Computed values

When a 2D sheet of In2SeS (two monolayers stacked with a 180° twist, selenium over hollow sites) is calculated with HSE06@PBE (remark: doubtful), the ionization potential is 6.42 eV.

When a 2D sheet of PtSeTe is calculated with DFT-LDA (remark: doubtful), the ionization potential is 5.79 eV.

We ran PBE+D3(BJ) on a 2D sheet of tungsten disulfide (180°-twisted bilayer, S-on-W stacking) and found that its ionization potential is 5.28 eV.

When a 2D sheet of antimony selenide (bilayer, 180° twist, Se on top of Se) is calculated with optB88-vdW, the ionization potential is 5.58 eV.

We ran HSE06@PBE on a sheet of InGaSSe (two layers, parallel, Se over S) (remark: doubtful) and found that its ionization potential is 6.36 eV.

We ran HSE06@PBE on a 2D sheet of WSeTe (180°-twisted bilayer, Te-on-Se stacking) (remark: doubtful) and found that its ionization potential is 5.46 eV.

When a 2D sheet of SbGaSe2S is calculated with PBE+D3 (remark: doubtful), the ionization potential is 5.48 eV.

We ran PBE+D3(BJ) on a sheet of BiSbTe3 (two layers, parallel, Te over a deeper Te) (remark: doubtful) and found that its ionization potential is 4.77 eV.

When a 2D sheet of platinum diselenide (bilayer, 180° twist, Se above subsurface Se) is calculated with PBE+D3(BJ) (remark: doubtful), the ionization potential is 4.93 eV.

We ran r2SCAN meta-GGA on a 2D sheet of Zn2PBr (remark: doubtful) and found that its ionization potential is 4.45 eV.

When a sheet of Bi2Te3 (two layers, parallel, Te over a deeper Te) is calculated with DFT-LDA, the ionization potential is 5.19 eV.

When a 2D sheet of molybdenum ditelluride (bilayer, 0° twist, Te atop Te) is calculated with HSE06 hybrid DFT, the ionization potential is 5.20 eV.

We ran PBE+D3(BJ) on a sheet of Al2SeS and found that its ionization potential is 6.05 eV.

We ran PBE+D3(BJ) on a sheet of PtSSe (two layers, turned 180°, Se over Se) (remark: doubtful) and found that its ionization potential is 5.85 eV.

We ran r2SCAN+rVV10 on a 2D sheet of BiSbSeTe2 (remark: doubtful) and found that its ionization potential is 5.28 eV.

When a 2D sheet of InGaSe2 (two monolayers stacked with a 180° twist, selenium over hollow sites) is calculated with PBEsol+D3(BJ) (remark: doubtful), the ionization potential is 5.56 eV.